Calculated properties

Q: What does LDA give for Cd substituting for Si in SiC2N4 (Pn-3m) (1 in 4) (remark: doubtful: it includes the strain energy of another functional's geometry)?
A: The substitution energy is 6.53 eV.

Task: estimate the r2SCAN result for SnPb3HgSe5 (Cm) (remark: doubtful: the cells may differ in a second way, such as a distortion that only some of them made, so their differences needn't come from the stated change).
Answer: volume 28.2 Å³/atom

Q: What does r2SCAN give for an In3AlN3P(11-20) slab (P3m1, No. 156) (7.1 Å film)?
A: The surface energy is 0.63 J/m2.

Task: estimate the r2SCAN result for Ca2Zn3Ge (Pmc2_1, No. 26).
Answer: density of states within about 0.4 eV of the Fermi level 0.335 states/eV per atom

Q: What does PBEsol give for MgCd7Se6Te2 (C2, No. 5) (remark: doubtful: it relaxed to a cell whose proportions differ from the given one's by over 8%)?
A: The theoretical widest gap near the Fermi level is 0.604 eV and the theoretical gap between filled and empty levels is 0.604 eV.

Task: estimate the WC result for a neutral Ga vacancy (site 3 of 3) in Sr2ZnGa4Al3 (P-4m2) (30-atom cell, from the pure elements) (remark: doubtful: it includes the strain energy of another functional's geometry).
Answer: formation energy 1.74 eV

Task: estimate the HSE06 result for a β-PbO2(001) slab (5.1 Å film).
Answer: ionization energy 7.49 eV

Task: estimate the r2SCAN result for an In2Ga2S3Se3(100) slab (C2, No. 5) (9.5 Å film) (remark: doubtful: it includes the strain energy of another functional's geometry).
Answer: surface energy 0.32 J/m2

Q: What does rigid-ion Morse (force field) give for GeTiO4 (Pmmm, No. 47)?
A: The volume is 9.9 Å³/atom.

Q: What does PBEsol+DMFT give for a Se-on-O substitution (Se_O) (site 1 of 4) in MgHfTi2O7 (C2, No. 5) (1 in 21)?
A: The largest lasting moment of a d shell in the paramagnet is 0.048 μB and the largest instantaneous moment of a d shell is 1.254 μB.

Task: estimate the PBEsol result for the (110) surface of MgZrIrIn (F-43m) (9.3 Å film).
Answer: surface energy 1.63 J/m2

Task: estimate the r2SCAN+SOC result for an In-on-Ag substitution (In_Ag) in Mg3La4Ag (P4/mmm, No. 123) (1 in 4).
Answer: density of states within about 0.4 eV of the Fermi level 1.002 states/eV per atom

Task: estimate the OFR2 result for a Hf-on-Zr substitution (Hf_Zr) in ZrMnP (Pnma, No. 62) (12.5% Hf).
Answer: density of states within about 0.4 eV of the Fermi level 0.417 states/eV per atom, spin polarisation near the Fermi level -22.32 %, net spin moment of the cell 15.68 μB and largest spin moment on one atom 2.113 μB

Task: estimate the PBEsol result for a LaCuIrGe2(100) slab (I-4m2, No. 119) (4.2 Å film).
Answer: work function 3.85 eV

Q: What does HSE06 give for a Sc4GaAlN2(11-20) slab (P-6m2, No. 187) (8.0 Å film)?
A: The density of states within about 0.2 eV of the Fermi level is 0.450 states/eV per atom.

Q: What does r2SCAN+rVV10 give for a neutral W monovacancy (V_W) (next to 4 Mo and 4 W) in W2Mo (Cmmm, No. 65) (24-atom cell, W-rich) (remark: doubtful: it includes the strain energy of another functional's geometry)?
A: The formation energy is 3.86 eV.

Task: estimate the r2SCAN+SOC result for Ga substituting for Sn in SnSi3CGe3 (R3m) (1 in 4).
Answer: density of states within about 0.4 eV of the Fermi level 0.106 states/eV per atom

Task: estimate the optPBE-vdW result for a Mn-on-Ti substitution (Mn_Ti) in TiRh2Sn (I4/mmm, No. 139) (1 in 8) (remark: doubtful: it includes the strain energy of another functional's geometry).
Answer: substitution energy 1.24 eV

Q: What does r2SCAN give for Fe4PtPd (F-43m)?
A: The bulk modulus is 187 GPa.

Task: estimate the r2SCAN result for a (11-20) surface slab of SrRh2Zn (about 11 Å thick (on the ordered crystal's own axes), with Ir for the outermost Rh).
Answer: density of states within about 0.2 eV of the Fermi level 0.801 states/eV per atom

Q: What does MACE-MPA-0 (machine-learned potential) give for a neutral Bi vacancy (site 3 of 3) in Ba2CaPd3Bi4 (P-4m2) (30-atom cell, from the pure elements)?
A: The formation energy is 1.50 eV.

Task: estimate the LAK result for the (100) surface of SrBe2P2 (I4/mmm) (9.1 Å film) (remark: doubtful: it includes the strain energy of another functional's geometry).
Answer: surface energy 1.07 J/m2

Q: What does HSE06 give for a Si-on-Ge substitution (Si_Ge) in Ti5GeSb2 (C2/c, No. 15) (1 in 4)?
A: The density of states within about 0.4 eV of the Fermi level is 0.554 states/eV per atom.

Task: estimate the r2SCAN result for Se substituting for Te (site 2 of 2) in In4SbTe3 (I4/mmm) (1 in 12).
Answer: density of states within about 0.4 eV of the Fermi level 0.332 states/eV per atom

Q: What does PBEsol give for Zr6Al2P (P-62m, No. 189)?
A: The density of states within about 0.4 eV of the Fermi level is 1.024 states/eV per atom.

Task: estimate the PBEsol result for a neutral Y vacancy (site 2 of 2) in Y4SnC2Bi (P-6m2) (32-atom cell) (remark: doubtful).
Answer: density of states within about 0.4 eV of the Fermi level 0.465 states/eV per atom

Q: What does PET-MAD-S 1.6 (machine-learned potential) give for HfTa2Rh3Zn6 (Cmm2, No. 35)?
A: The volume is 15.1 Å³/atom.

Q: What does HISS give for an atomically thin sheet of Pt3NiO8 (R-3m, No. 166) (2 layers)?
A: The electron affinity is 6.64 eV.

Task: estimate the r2SCAN+SOC result for a neutral Ir monovacancy (V_Ir) in Ir2Zn2B (P4/mbm, No. 127) (40-atom cell).
Answer: density of states within about 0.4 eV of the Fermi level 0.308 states/eV per atom

Q: What does r2SCAN give for the (10-10) surface of WNi2 (P6/mmm) (14.0 Å film)?
A: The work function is 4.85 eV.

Q: What does r2SCAN give for GaAlB2N4 (P3m1, No. 156)?
A: The theoretical widest gap near the Fermi level is 3.541 eV and the theoretical gap between filled and empty levels is 3.541 eV.

Q: What does r2SCAN+rVV10 give for a neutral Mg interstitial (Mg_i) in MgY2Ni (P4/mmm, No. 123) (32-atom cell)?
A: The density of states within about 0.4 eV of the Fermi level is 0.671 states/eV per atom.